Simulation summary

| Formula | Symmetry | Case | Theory | Remark | Result |
|---|---|---|---|---|---|
| bixbyite In2O3 | Ia-3 | Mn on In's site, C2-symmetric In site, charge +2, 2 unpaired electrons, no free-carrier scattering, 1e20 defects/cm³ | HSE06 (partly with r2SCAN force constants) + T-matrix and Boltzmann transport | the same calculation in r2SCAN missed its lab check on dopants that give free carriers; the defect's scattering is probably a little low; leaves out scattering by the defect's spin or reorientation | κ_lat at room temperature with the defect modeled as a pure force-constant perturbation 10.2 W/m·K |
| Ru | P63/mmc | interstitial nitrogen atom paired with a substitutional phosphorus atom on the ruthenium site, 96-site supercell, 4.45 Å apart, sharing 1 host neighbour, N beside 6 Ru | r2SCAN meta-GGA | - | off-centre shift of phosphorus relative to its lattice site 0.24 Å |
| fcc Cu Σ5 (210)[001] symmetric tilt GB with B on an interstitial site | - | one B atom per 0.14 nm² of boundary, pulled along its normal at 0 K with the lateral lattice held, 30-site bicrystal 3.6 Å across at its narrowest with boundaries 12 Å apart, strain counted from the clean bicrystal's length, tension positive | r2SCAN meta-GGA | not fully relaxed | normal stress σ_n (ε = 27%) 14.8 GPa |
| one F atom replacing one O atom in amorphous In-Zn oxide (In:Zn atomic ratio 1:3) | - | at an O site originally bonded to Zn at 1.95 Å, Zn at 1.99 Å, Zn at 2.04 Å, In at 2.08 Å, Fermi level at the conduction band minimum, against ½F2 and ½O2 | r2SCAN meta-GGA | a learned potential made the glass; not checked against measurements; one site in one model; may include the glass's own relaxation; includes a lasting rearrangement of the glass | formation energy in charge state +1 -1.69 eV |
| WC | P-6m2 | cadmium diffusing by the vacancy mechanism, on C's site, paired with a vacancy of C | optB86b-vdW on r2SCAN geometries | not checked against measurements; an upper bound; activation energies built on it missed their lab check | in-plane migration barrier, (001) plane 3.06 eV; upper bound on the migration barrier for three-dimensional diffusion 4.89 eV; highest transition-state energy among the impurity hops, referenced to the ground-state impurity–vacancy complex 1.74 eV |
| non-crystalline In-Ga oxide of metal composition In:Ga = 1:2 | - | O atom (bonded to 2 In and 1 Ga at 1.85 to 2.09 Å), defect-free, quenched sample 8 | HSE06 on r2SCAN geometries | such values missed their lab check; a learned potential made the glass | ¹⁷O quadrupolar coupling constant C_Q 6.14 MHz |
| rutile SnO2 | P42/mnm | Nb_Sn–Zn_Sn pair, charge +1, spin 1, about C1 symmetry, nucleus: Nb with 6 O at 1.83 to 2.10 Å, part of the defect, 4.89 Å from the atom with the most spin | HSE06 hybrid DFT | - | site spin magnetisation (Voronoi-cell integration) -0.002 electrons; d contribution to the site's PAW-sphere spin magnetisation -0.002 electrons |
| cubic CdTe | - | V_Cd–V_Te pair, charge +2, atom: Cd with 3 Te at 2.74 to 2.78 Å, 3.5 Å from the defect | PBEsol ΔSCF on r2SCAN geometries | such values missed their lab check, which had only other elements | binding-energy shift of the Cd 3d photoemission peak from its position in the defect-free material 0.88 eV |
| amorphous InGaZnO4 | - | O atom (bonded to 2 In and 2 Zn; to 2 In and 1 Zn without the defect; 2.60 Å from the defect) at an O vacancy holding two H (charge 0; as one H on metal and a hydroxyl; the missing O was bonded to 3 In; nearest metals In at 2.0 Å, In at 2.2 Å, In at 2.3 Å, Zn at 3.0 Å and In at 3.2 Å) | r2SCAN meta-GGA | not checked against measurements; a learned potential made the glass; includes a lasting rearrangement of the glass; with the core hole its sign may differ | O 1s XPS binding energy shift (initial-state approximation) referenced to the mean of all O sites in the defect-free film -0.21 eV; initial-state O 1s core-level binding energy shift relative to the same atom in the defect-free structure 0.73 eV |
| substitutionally Al-doped w-CdS (P6₃mc), Al_Cd at 2.78% site fraction of the Cd sublattice, 5.5×10²⁰ cm⁻³ | - | periodic array of neutral dopants, at the undoped r2SCAN+rVV10 lattice, no spin-orbit coupling | TASK on r2SCAN geometries | not checked against measurements | dopant scattering strength for electrons 0.85 eV from the band edge at scattering vector 0.47 Å⁻¹, as rms matrix element times cell volume 56 eV Å³ |
| CoSi | P213 | randomly placed interstitial O atoms, 12.0 per 100 lattice sites, begun with parallel moments, atoms at rest, averaged over directions | LDA + Kubo-Greenwood on PBEsol geometries | not checked against measurements; unreliable and perhaps mostly an artifact, as the method gives even the perfect crystal a sizable resistivity; the host has few or slow carriers, so it may be off severalfold; functionals differ widely on it; a cell changed shape, which a film might not allow; not fully relaxed | single-spin-channel residual resistivity ρ_0 (spin parallel to the initial magnetisation) 650 micro-ohm cm; spin-down residual resistivity (spin antiparallel to the initial moments) 670 micro-ohm cm |
| bare Co(0001) | - | Ga atom (bonded to 3 C, and to 3 Co of the surface) of intact adsorbed GaMe3, coverage 1.19 per nm² | PBEsol ΔSCF on r2SCAN+rVV10 geometries | not checked against measurements; at best metastable, as a reacted form is lower | work-function-corrected Ga 2p3/2 core-level shift relative to Ga bonded to 3 C in gaseous GaMe3 (adsorbate-free surface Φ added) -2.31 eV |